Calculated properties

Crystal & Symmetry & Case & Method & Remark & Result \\
\hline
lithium praseodymium osmium oxide (LiPr$_{2}$OsO$_{6}$) & P2$_{1}$/c, no. 14 & absolute temperature 600 K & r2SCAN & - & frequency below which heat is carried in 100 nm grains (50%) 56 cm-1; frequency below which heat is carried in 100 nm grains (90%) 164 cm-1 \\
Mg2FeTaO6 & R3 & at 600 K & r2SCAN+U & - & frequency below which heat is carried (50%) 62 cm-1; frequency below which heat is carried (90%) 138 cm-1 \\
AgInTeSe & I2$_{1}$2$_{1}$2$_{1}$, no. 24 & - & r2SCAN+rVV10 and r2SCAN & signs depend on the cell's orientation & piezoelectric stress coefficient (e14) 0.18 C/m²; piezoelectric stress coefficient (e25) 0.21 C/m²; piezoelectric stress coefficient (e36) 0.11 C/m² \\
C5H3N3 & P212121 & - & r2SCAN+rVV10 & - & highest phonon frequency 3231 cm-1; mean phonon frequency 1013 cm-1; Debye temperature of the mean phonon frequency 1943 K; widest phonon gap 864 cm-1; zero point energy 188.4 meV/atom; isochoric specific heat at 298 K 1.08 J/(g K) \\
calcium tin oxide (CaSnO$_{3}$) & Cmcm, no. 63 & - & r2SCAN & - & band gap's slope at 300 K (by vibrations at a fixed lattice) -0.77 meV/K; band gap's zero point shift (by vibrations at a fixed lattice) -504 meV; band gap's shift at 300 K (by vibrations at a fixed lattice) -624 meV \\
silver indium tungsten oxide (AgInW$_{2}$O$_{8}$) & P2/c, no. 13 & - & r2SCAN & - & rms displacement at 298 K (W, a) 0.075 Å; rms displacement at 298 K (W, b) 0.070 Å; rms displacement at 298 K (W, c) 0.063 Å; rms displacement at 298 K (O, a) 0.093 Å; rms displacement at 298 K (O, b) 0.092 Å; rms displacement at 298 K (O, c) 0.088 Å \\
Cu$_{2}$ZnSiTe$_{2}$Se$_{2}$ & Fmm2, no. 42 & absolute temperature 600 K & r2SCAN & - & cubic forces at classical thermal displacements percent of harmonic 29; four phonon percent of heat carrying phonons scattering 22; tunnelling percent of conductivity 6 \\
ZrGeTe$_{3}$Se & Cmc2$_{1}$, no. 36 & free holes & HSE06 with spin–orbit coupling & - & Seebeck coefficient at 600 K (doping 1e+18 per cm³) 510 μV/K; Seebeck coefficient at 600 K (doping 1e+19 per cm³) 316 μV/K; Seebeck coefficient at 600 K (doping 1e+20 per cm³) 150 μV/K; Seebeck coefficient at 600 K (doping 1e+21 per cm³) 57 μV/K \\